DFT results

When the (130) surface of Ti6AlC4 (Cmcm) is calculated with r²SCAN, the surface energy is 1.93 J/m².
We ran r²SCAN+rVV10 on a (10$\bar{1}$3) slab of EuZn$_2$Sb$_2$ (P$\bar{3}$m1, no. 164) and found that its surface energy is 0.65 J/m².
We ran r²SCAN on the (103) surface of Nb3Tc (P4/mmm) and found that its surface energy is 2.78 J/m².
When a (130) slab of KCuHfS$_3$ (Cmcm, no. 63) is calculated with r²SCAN, the surface energy is 0.43 J/m².
We ran r²SCAN on tetragonal Ir2DySi2(001) (I4/mmm) (another cut) and found that its surface energy is 1.76 J/m².
We ran r²SCAN+rVV10 on the (100) surface of Sr (Fm-3m) and found that its surface energy is 0.43 J/m².
We ran r²SCAN on a (100) slab of ordered Cd$_{0.5}$Zn$_{0.5}$GeP$_2$ (I$\bar{4}$, no. 82) and found that its surface energy is 0.81 J/m².
When a (110) slab of AgCdBr$_3$ (P2$_1$, no. 4) is calculated with r²SCAN+D4, the surface energy is 0.20 J/m².
We ran r²SCAN+rVV10 on a (010) slab of Ag$_2$ZnSnTe$_3$S (Cm, no. 8) and found that its surface energy is 0.45 J/m².
We ran r²SCAN on the (100) surface of Mo2RuB2 (Pnnm) and found that its surface energy is 3.23 J/m².
We ran r²SCAN+rVV10 on the (31-1) surface of Ca2Ni3O8 (C2/m) (no spin) and found that its surface energy is 1.27 J/m².
We ran r²SCAN on a (100) slab of Cu$_2$ZnGeTe$_2$S$_2$ (P1, no. 1) and found that its surface energy is 0.40 J/m².
When a (310) slab of Ti$_2$Al (I4/mcm, no. 140) is calculated with r²SCAN, the surface energy is 1.61 J/m².
When the (111) surface of V3Al2C (P4132) is calculated with r²SCAN, the surface energy is 2.54 J/m².
When the (10-12) surface of V3AlC2 (P63/mmc) is calculated with r²SCAN, the surface energy is 2.46 J/m².
When a (3$\bar{1}$$\bar{2}$1) slab of N$_3$S$_3$F$_3$ (thiazyl fluoride trimer) (R$\bar{3}$, no. 148) is calculated with r²SCAN+rVV10, the surface energy is 0.15 J/m².
We ran r²SCAN on a (110) slab of Zr$_4$Cu$_3$ (I4/mmm, no. 139) and found that its surface energy is 1.73 J/m².
We ran r²SCAN on a (21$\bar{3}$1) slab of Zr$_2$Zn$_3$Al (R$\bar{3}$m, no. 166) and found that its surface energy is 1.86 J/m².
We ran r²SCAN on a (100) slab of NaTl-type LiCd and found that its surface energy is 0.77 J/m².
When a (110) slab of Ta$_3$W$_5$ (Im$\bar{3}$m, no. 229) is calculated with r²SCAN, the surface energy is 3.24 J/m².
We ran r²SCAN+U on a (001) slab of Ca$_2$CrO$_4$ (Pbca, no. 61) and found that its surface energy is 0.91 J/m².
We ran r²SCAN+rVV10 on the (010) surface of AlTaO4 (C2/m) and found that its surface energy is 1.32 J/m².
We ran r²SCAN on a (102) slab of Y$_5$Ir$_3$ (P4/ncc, no. 130) and found that its surface energy is 1.35 J/m².
We ran r²SCAN+rVV10 on a (101) slab of Ruddlesden–Popper Ba$_3$Zr$_2$O$_7$ and found that its surface energy is 1.23 J/m².
When a (111) slab of RhPd$_3$Si$_8$ (Pm$\bar{3}$m, no. 221) is calculated with r²SCAN, the surface energy is 0.86 J/m².
We ran r²SCAN on a (121) slab of TiAu$_4$ (I4/m, no. 87) and found that its surface energy is 1.18 J/m².
We ran r²SCAN+rVV10 on a (11$\bar{2}$2) slab of K$_3$Bi$_2$I$_6$Br$_3$ (P$\bar{3}$m1, no. 164) (remark: perhaps lowered by a distortion) and found that its surface energy is 0.16 J/m².
When a (110) slab of ordered ZnSn$_{0.5}$Si$_{0.5}$P$_2$ (I$\bar{4}$, no. 82) is calculated with r²SCAN+rVV10, the surface energy is 1.04 J/m².
Measurements on Pb (Fm-3m) find a mean surface energy of 0.56 J/m² (generally measured just below the melting point). We ran r²SCAN on a (331) slab of fcc elemental lead and found that its surface energy is 0.33 J/m².
When a (100) slab of NbRuB (Pmma, no. 51) is calculated with r²SCAN, the surface energy is 3.00 J/m².
We ran r²SCAN+rVV10 on a (311) slab of ZnSc$_2$S$_4$ thiospinel and found that its surface energy is 0.91 J/m².
When a (310) slab of Cr3Si-type Mo$_3$Pt is calculated with r²SCAN+rVV10, the surface energy is 3.31 J/m².